Computed values

r²SCAN+rVV10 gives amorphous Ge31Se15S54 (remark: a learned potential made the glass) a dens. of 3.023 g cm⁻³, an E of 16.1 GPa, an average coordination number Z of 2.61, an average nearest-neighbor bond length of 2.259 angstrom and a formation energy of -0.249 eV/atom. a learned potential gives amorphous Ge37Se63 a dens. of 4.204 g cm⁻³, an atomic number density ρ0 of 33.04 atoms/nm³ and a MCN of 2.739. r²SCAN+rVV10 predicts that amorphous 63.1SiO2·21.4BaO·7Al2O3·8.6ZrO2 (remark: a learned potential made the glass) has a dens. of 3.360 g cm⁻³, an E of 69.8 GPa, a mean cation coordination number of 4.88, an average nearest-neighbor bond length of 2.074 angstrom and a formation energy of -3.16 eV/atom. r²SCAN+rVV10 gives amorphous 76.7HfO2·19.7SiO2·3.6Al2O3 (remark: a learned potential made the glass) a dens. of 7.466 g cm⁻³, an E of 120 GPa, a mean cation coordination number of 5.67, an average nearest-neighbor bond length of 2.020 angstrom and a formation energy of -3.52 eV/atom.